PET-MAD-S 1.6+D3(BJ) (machine-learned potential) predicts that NaIrS2 (space group R-3m) has a formation enthalpy of -0.92 eV atom⁻¹.